compound, space group, functional, atomic volume [Å3/atom]
Hf2CoSi2, C2/m, r2SCAN, 15.4